DFT results

formula & symmetry & method & density of states within about 0.2 eV of the Fermi energy [states/eV per atom] & average electron speed at the Fermi level [10⁵ m/s] \\
\hline
InAuSb2 & P3m1 & LDA (VWN) & 0.548 & 6.270 \\